compound, system, method, remark, result
SiH_ads → H_ads + Si_ads on the (0001) surface of ruthenium, -, optB88-vdW//rev-vdW-DF2, not checked against measurements, ΔE of reaction with adsorbates at infinite separation -0.18 eV
bond scission of adsorbed CHC(CH)N that gives CHCCH* and N* on molybdenum (111), -, rev-vdW-DF2, not checked against measurements, ΔE of reaction with adsorbates at infinite separation -0.63 eV
"methylated a-SiO2 representing SiOCH, with surface densities of 2.8 nm⁻² for Si-CH3 and 1.4 nm⁻² for OH", "reaction O-H* + benzaldehyde → O-(benzaldehyde·H)*, 1.45 nm² cell", optB88-vdW//r2SCAN+rVV10, not checked against measurements; one patch of a glass that a learned potential made; the slab may have a lower form, reaction energy from the separated reactants to the adsorbed products -0.65 eV